DFT results

| compound | symmetry | case | method | remark | result |
|---|---|---|---|---|---|
| Si2N2O | Cmc2_1, no. 36 | complex of substitutional aluminum on the silicon site and substitutional aluminum on the silicon site (Al_{Si}–Al_{Si}), charge -1, spin 1/2, about C1 symmetry, nucleus: Si with 1 O at 1.63 Å and 3 N at 1.71 to 1.73 Å, 4.33 Å from the atom with the most spin | HSE | - | local spin population from Voronoi analysis 0.002 electrons; s-orbital spin population in the atom's PAW sphere 0.001 electrons; p-orbital spin population in the atom's PAW sphere 0.001 electrons; d-orbital spin population in the atom's PAW sphere 0.001 electrons |
| Mg6 cluster adsorbed on the clean (-111) surface of monoclinic HfO2 | - | non-reacted adsorption configuration | GGA-PBEsol | the same calculation in r2SCAN+rVV10 missed its lab check; a larger cell may hold a lower, longer shape | E(heaped or upright) − E(flat-lying) 0.02 eV |